Computed values

According to PBEsol on HSE06 geometries, a regular Si-Si bond with added S (charge 0; 1.6 Å into the Si from the interface; nearest its centre are Si at 1.7 Å, Si at 1.7 Å and O at 2.1 Å) in a stack of SiO2 on (001) silicon (model 2) (remark: atoms' shifts narrowly missed their lab check; one small model of the interface; the passivant doesn't stay bonded at the defect; the named bond stays whole, and another breaks) has an initial-state Si 2p binding-energy shift caused by the defect (one atom 3.1 Å from the defect's centre) of -0.17 eV, an initial-state O 1s binding-energy shift caused by the defect (one atom 3.5 Å from the defect's centre) of 0.01 eV, an initial-state Si 2p binding-energy shift caused by the defect (one atom 3.6 Å from the defect's centre) of -0.03 eV, an initial-state Si 2p binding-energy shift caused by the defect (one atom 3.8 Å from the defect's centre) of 0.01 eV, an initial-state Si 2p binding-energy shift caused by the defect (one atom 3.9 Å from the defect's centre) of -0.02 eV and an initial-state Si 2p binding-energy shift caused by the defect (one atom 4.1 Å from the defect's centre) of -0.01 eV.